DFT results

Ti on Si's site near the interface of pseudomorphic Si0.75Ge0.25 on Si(001), depth 2.0 Å in Si (interface 1), site coordinated by 4 Si
functional: HSE06
remark: one site in one model
spin-only total magnetic moment of the supercell, charge state -1: 1 μ_B
minimum bond length at the Ti atom (Ti–Si bond), charge state -1: 2.501 Å
intrinsic atomic orbital (IAO) partial charge of Ti in charge state -1: 0.86 e
largest Hirshfeld-projected spin on any one atom, an Ti atom, charge state -1: 0.86 μ_B

Ga-site Cu near the a-Al2O3/a-InGa3Zn2O8 interface, site in the amorphous InGa3Zn2O8 film, 0.4 Å off interface 1, CN = 4 (O)
functional: HSE06
remark: one site in one model
spin-only total magnetic moment of the supercell, charge state -1: 1 μ_B
minimum bond length at the Cu atom (Cu–O bond), charge state -1: 1.925 Å
intrinsic atomic orbital (IAO) partial charge of Cu in charge state -1: 1.34 e
largest Hirshfeld-projected spin on any one atom, an Cu atom, charge state -1: 0.77 μ_B

a Si dangling bond (backed by three N) with P in place of the Si near the interface of SiO2 on Si3N4 (model 2), 2.3 Å into the amorphous Si3N4 from interface 1
functional: HSE06
remark: one site in one model; the defect moves or rebonds away from this site; its depth differs with its charge
spin-only total magnetic moment of the supercell, charge state -2: 0.00 μ_B
minimum bond length at the P atom (P–H bond), charge state -2: 1.405 Å
intrinsic atomic orbital (IAO) partial charge of P in charge state -2: 0.71 e

gallium vacancy near the interface of SiO2 with the (1-100) surface of GaN, d = 6.3 Å from interface 1 into GaN, NN: 4 N
functional: HSE06
remark: one site in one model; the defect moves or rebonds away from this site
spin-only total magnetic moment of the supercell, charge state +4: 1 μ_B
R_min(N-N) across the vacancy (charge +4): 1.41 Å
largest Hirshfeld-projected spin on any one atom, an N atom, charge state +4: 0.41 μ_B

excess Zn atom in non-crystalline Si2N2O, net charge 0, mean of the cells
functional: r2SCAN
remark: a learned potential made the glass; the guest binds to a flaw of the glass in some cells
total magnetic moment in the initial state of migration: 0.0 μ_B
distance from Zn to its nearest atom at the start of migration: 2.14 Å
lattice strain energy of the amorphous network before the migration jump: 3.87 eV

O-site N near the a-HfO2/a-InGaZn4O7 interface, mixed Hf/Zn coordination (3 Hf, 1 Zn), 2.8 Å inside a-HfO2 from interface 2
functional: HSE06
remark: one site in one model
spin-only total magnetic moment of the supercell, charge state 0: 1 μ_B
minimum bond length at the N atom (N–Zn bond), charge state 0: 1.915 Å
intrinsic atomic orbital (IAO) partial charge of N in charge state 0: -0.92 e
largest Hirshfeld-projected spin on any one atom, an N atom, charge state 0: 0.54 μ_B

NO_S in free-standing monolayer 1T-SnS2
functional: HSE06
remark: such sites, shapes and spins missed their lab check
total spin moment, charge state +1: 2 μ_B
total spin moment, charge state 0: 1 μ_B
total spin moment, charge state -1: 0.0 μ_B

substitutional Se on the S site in a freestanding puckered SnS monolayer
functional: HSE06
remark: such sites, shapes and spins missed their lab check
total spin moment, charge state 0: 0.0 μ_B
d(Se–Sn) to the nearest neighbour at q = 0: 2.69 Å
Se Bader charge, charge state 0: -0.92 e
total spin moment, charge state -2: 0.0 μ_B
d(Se–Sn) to the nearest neighbour at q = -2: 2.66 Å
Se Bader charge, charge state -2: -0.93 e

V_As defect in the vicinity of the interface between HfO2 and the In-terminated (001) surface of InAs, distance into InAs from interface 1 of 1.9 Å, interface 1 being the upper (001) face of InAs with cation termination, against HfO2, neighbours 4 In
functional: HSE06
remark: one site in one model
spin-only total magnetic moment of the supercell, charge state -1: 0.00 μ_B
R_min(In-In) across the vacancy (charge -1): 2.82 Å

one Ne atom on free-standing monolayer 1H-MoS2 with two neighbouring S vacancies in the upper face, saddle-point configuration for penetration
functional: rev-vdW-DF2 on r2SCAN+rVV10 geometries
remark: bonds of the sheet break open; new bonds form within the sheet
total magnetic moment: 0.00 μ_B

V_O defect in the interface region of a-La2O3 on a-HfO2, site in the amorphous La2O3 film, 5.7 Å off interface 1, CN = 4 (La)
functional: HSE06
remark: one site in one model
spin-only total magnetic moment of the supercell, charge state -2: 0.00 μ_B
R_min(La-La) across the vacancy (charge -2): 3.56 Å
largest Hirshfeld-projected spin on any one atom, an La atom, charge state -2: -0.10 μ_B

near-interface V_O–H defect in the o-HfO2(100)/a-SiO2 stack, 0.7 Å beyond interface 1, inside orthorhombic HfO2
functional: HSE06
remark: one site in one model; the passivant doesn't stay bonded at the defect; the defect moves or rebonds away from this site; its depth differs with its charge
spin-only total magnetic moment of the supercell, charge state +3: 0.00 μ_B
minimum bond length at the H atom (H–O bond), charge state +3: 0.965 Å
intrinsic atomic orbital (IAO) partial charge of H in charge state +3: 0.41 e

an O vacancy near the interface of SiO2 on Si0.75Ge0.25(001) strained to Si, 4.2 Å into the amorphous SiO2 from interface 1, at a site bonded to 2 Si
functional: HSE06
remark: one site in one model
spin-only total magnetic moment of the supercell, charge state 0: 0.00 μ_B
R_min(Si-Si) across the vacancy (charge 0): 2.42 Å

Al vacancy close to the Si3N4/Al0.25Ga0.75N interface for the two polar orientations of Al0.25Ga0.75N, interface 2: N-polar Al0.25Ga0.75N(000-1) against Si3N4, site 3.9 Å into Al0.25Ga0.75N with 4 N neighbours
functional: HSE06
remark: one site in one model
spin-only total magnetic moment of the supercell, charge state +1: 4 μ_B
R_min(N-N) across the vacancy (charge +1): 3.55 Å
largest Hirshfeld-projected spin on any one atom, an N atom, charge state +1: 0.74 μ_B

substitutional S on the site of a threefold N with two Si and one Ga neighbours, near the Si3N4/polar GaN interface, GaN(0001)/a-Si3N4, Ga face, interface 1, distance 1.4 Å into a-Si3N4
functional: HSE06
remark: one site in one model
spin-only total magnetic moment of the supercell, charge state 0: 0.00 μ_B
minimum bond length at the S atom (S–Si bond), charge state 0: 2.206 Å
intrinsic atomic orbital (IAO) partial charge of S in charge state 0: -0.24 e

C on Si's site near the interface of nitrided SiO2 on the polar faces of 4H-SiC, 3.9 Å into the 4H-SiC from interface 2, the C face, (000-1), of 4H-SiC against nitrided SiO2, at a site bonded to 4 C
functional: HSE06
remark: one site in one model
spin-only total magnetic moment of the supercell, charge state 0: 0.00 μ_B
shortest bond length of the C atom, to C, charge state 0: 1.664 Å
intrinsic atomic orbital (IAO) partial charge of C in charge state 0: 0.09 e

Ga dangling bond with three N back-bonds plus an added Cl atom near the interface between SiO2 and the polar faces of Al0.25Ga0.75N, in Al0.25Ga0.75N, 0.6 Å from the metal-polar Al0.25Ga0.75N(0001)/SiO2 interface (no. 1)
functional: HSE06
remark: one site in one model; the passivant doesn't stay bonded at the defect; the defect moves or rebonds away from this site
spin-only total magnetic moment of the supercell, charge state 0: 0.00 μ_B
minimum bond length at the Cl atom (Cl–Ga bond), charge state 0: 2.343 Å
intrinsic atomic orbital (IAO) partial charge of Cl in charge state 0: -0.15 e

near-interface O vacancy complexed with 2 H atoms for HfO2/SiO2 on Si0.75Ge0.25(001) strained to Si, a-SiO2 region, distance d = 1.3 Å from interface 1, SiO2 on the top Si0.75Ge0.25(001) face
functional: HSE06
remark: one site in one model
spin-only total magnetic moment of the supercell, charge state +2: 0.00 μ_B

Ni interstitial in hydrogenated amorphous silicon (a-Si:H, 10 at.% H), net charge 0, mean of the cells
functional: r2SCAN
remark: a learned potential made the glass; a saddle is unconfirmed
net spin moment at the transition state of migration: 0.0 μ_B
minimum Ni–neighbour separation at the saddle point of the migration path: 2.22 Å
distortion energy of the amorphous matrix at the saddle point for migration: -0.07 eV

one F atom on free-standing monolayer h-BN with a six-atom hole (one ring), where it lands
functional: RPBE-D3(0) on r2SCAN+rVV10 geometries
total magnetic moment: 1 μ_B

interstitial O near the interface of amorphous Al2O3 on amorphous InGaZn4O7, 6.4 Å into the amorphous InGaZn4O7 from interface 2, bonded to 3 In at charge 0, bonded to 3 In at charge -2
functional: HSE06
remark: one site in one model; the defect moves or rebonds away from this site
spin-only total magnetic moment of the supercell, charge state 0: 0.00 μ_B
minimum bond length at the O atom (O–In bond), charge state 0: 2.060 Å
intrinsic atomic orbital (IAO) partial charge of O in charge state 0: -0.89 e

Li_i point defect near the interface of a-SiO2 on a-InGaZnO4, 0.7 Å into the amorphous SiO2 from interface 2, bonded to 3 O at charge +1
functional: HSE06
remark: one site in one model
spin-only total magnetic moment of the supercell, charge state +1: 0.00 μ_B
minimum bond length at the Li atom (Li–O bond), charge state +1: 1.851 Å
intrinsic atomic orbital (IAO) partial charge of Li in charge state +1: 0.83 e

interstitial Cl near the interface of Si4O5N2 on Si(001), 0.1 Å into the Si from interface 2, bonded to 1 Si at charge +1, bonded to 1 Si at charge -1
functional: HSE06
remark: one site in one model
spin-only total magnetic moment of the supercell, charge state +1: 0.00 μ_B
minimum bond length at the Cl atom (Cl–Si bond), charge state +1: 2.062 Å
intrinsic atomic orbital (IAO) partial charge of Cl in charge state +1: -0.24 e

a Ge vacancy near the interface of GeO2 on Ge(001), 7.9 Å into the Ge from interface 1, at a site bonded to 4 Ge
functional: HSE06
remark: one site in one model
spin-only total magnetic moment of the supercell, charge state +1: 1 μ_B
R_min(Ge-Ge) across the vacancy (charge +1): 3.21 Å
largest Hirshfeld-projected spin on any one atom, an Ge atom, charge state +1: 0.35 μ_B

O vacancy with 2 added H near the interface of Al2O3 on As-terminated GaAs(001), a-Al2O3, 1.8 Å from interface 1 = upper As-terminated GaAs(001) surface in contact with Al2O3
functional: HSE06
remark: one site in one model; the passivant doesn't stay bonded at the defect; its depth differs with its charge
spin-only total magnetic moment of the supercell, charge state +2: 0.00 μ_B

Hf-site Al near the a-HfO2/a-Al2O3 interface, site in the amorphous HfO2 film, 1.1 Å off interface 2, CN = 6 (O)
functional: HSE06
remark: one site in one model
spin-only total magnetic moment of the supercell, charge state -1: 0.00 μ_B
minimum bond length at the Al atom (Al–O bond), charge state -1: 1.842 Å
intrinsic atomic orbital (IAO) partial charge of Al in charge state -1: 1.22 e

O vacancy near the interface of HfO2/SiO2 on Si(001), 2.8 Å into amorphous HfO2 from interface 3 (the second SiO2/HfO2 interface), site bonded to 4 Hf
functional: HSE06
remark: one site in one model
spin-only total magnetic moment of the supercell, charge state +1: 1 μ_B
R_min(Hf-Hf) across the vacancy (charge +1): 3.34 Å
largest Hirshfeld-projected spin on any one atom, an Hf atom, charge state +1: 0.27 μ_B

interstitial H atom near the interface of a Si3N4 layer on Si(111), bonded to 1 Si (charge +1) or 1 Si (charge -1), 2.4 Å into Si from interface 2
functional: HSE06
remark: one site in one model
spin-only total magnetic moment of the supercell, charge state +1: 0.00 μ_B
minimum bond length at the H atom (H–Si bond), charge state +1: 1.524 Å
intrinsic atomic orbital (IAO) partial charge of H in charge state +1: -0.14 e

Hf-site In near the a-HfO2/a-In3GaZn2O8 interface, site in the amorphous HfO2 film, 0.7 Å off interface 2, CN = 8 (O)
functional: HSE06
remark: one site in one model
spin-only total magnetic moment of the supercell, charge state +1: 0.00 μ_B
minimum bond length at the In atom (In–O bond), charge state +1: 2.081 Å
intrinsic atomic orbital (IAO) partial charge of In in charge state +1: 1.17 e

Cr adatom on a freestanding 1T-phase HfS2 monolayer
functional: HSE06
remark: such sites, shapes and spins missed their lab check
total spin moment, charge state +2: 4 μ_B
d(Cr–S) to the nearest neighbour at q = +2: 2.31 Å
z(Cr) − z(outer atomic plane), charge state q = +2: 1.16 Å
Cr Bader charge, charge state +2: 1.26 e
total spin moment, charge state +1: 5 μ_B
d(Cr–S) to the nearest neighbour at q = +1: 2.40 Å

oxygen vacancy with incorporated fluorine near the interface between amorphous Al2O3 and the amorphous SiO2 beneath it, within non-crystalline SiO2, 0.5 Å from interface no. 1
functional: HSE06
remark: one site in one model
spin-only total magnetic moment of the supercell, charge state +1: 0.00 μ_B
minimum bond length at the F atom (F–Si bond), charge state +1: 1.566 Å
intrinsic atomic orbital (IAO) partial charge of F in charge state +1: -0.49 e

missing oxygen atom near the interface of o-Hf0.5Zr0.5O2(100) on a-Al2O3, 2.8 Å into orthorhombic Hf0.5Zr0.5O2 from interface 2, site bonded to 2 Hf + 2 Zr
functional: HSE06
remark: one site in one model
spin-only total magnetic moment of the supercell, charge state +2: 0.00 μ_B
smallest Hf-Zr spacing across the vacancy for defect charge +2: 3.80 Å